[r2SCAN with HSE06 band edges] Ti3SiC2/BP(110) (remark: this method failed a lab check: a barrier's change between two contacts on one III–V crystal; this method failed a lab check: a barrier's change between two nitrides or other such compounds on Si or Ge): Ec − EF at the interface = 1.20 eV, EF − Ev at the interface = 0.74 eV
[r2SCAN with HSE06 band edges] Zr2Cu/GaN(0001) (remark: this method failed its lab check): Ec − EF at the interface = 1.24 eV, EF − Ev at the interface = 1.91 eV
[r2SCAN+rVV10 with HSE06 band edges] I4/mmm Pt2Si(100) on Fddd RuGa2(111) (remark: this method failed a lab check: a barrier's change between two metals on one substrate): Ec − EF at the interface = 0.96 eV, EF − Ev at the interface = -0.37 eV
[r2SCAN+rVV10 with HSE06 band edges] Ag(111) on an AlSb(110) substrate (remark: this method failed a lab check: a barrier's change between two metals on one substrate): Ec − EF at the interface = 1.03 eV, EF − Ev at the interface = 0.53 eV